Simulation summary

Task: estimate the r2SCAN shifted to the HSE06 gap result for Ac₃Pa₂N₅S₂ in I4/mmm, tetragonal.
Answer: computed optical absorption onset relative to Eg 1.23 eV, direct absorption onset at α = 10 μm⁻¹ 4.01 eV, α_dir(589 nm) 0.021 per μm and ideal solar cell efficiency for a 0.5 μm thick absorber with direct absorption only 4.3 %

Task: estimate the r2SCAN+rVV10 shifted to the HSE06 gap result for CoFeSe₂ in P-4m2, tetragonal.
Answer: computed optical absorption onset relative to Eg 0.29 eV, direct absorption onset at α = 10 μm⁻¹ 2.06 eV, α_dir(589 nm) 13 per μm and ideal solar cell efficiency for a 0.5 μm thick absorber with direct absorption only 20.3 %

Q: What does r2SCAN+rVV10 shifted to the HSE06 gap give for Cs₃Ge₂Br₇ in I4/mmm, tetragonal?
A: The computed optical absorption onset relative to Eg is 0.00 eV, the direct absorption onset at α = 10 μm⁻¹ is 2.14 eV, the α_dir(589 nm) is 7.1 per μm and the ideal solar cell efficiency for a 0.5 μm thick absorber with direct absorption only is 32.7 %.

Q: What does r2SCAN shifted to the HSE06 gap give for MgNbVO₆ in P4₂nm, tetragonal?
A: The computed optical absorption onset relative to Eg is 0.42 eV, the direct absorption onset at α = 10 μm⁻¹ is 2.83 eV, the α_dir(589 nm) is 0.00 per μm and the ideal solar cell efficiency for a 0.5 μm thick absorber with direct absorption only is 9.2 %.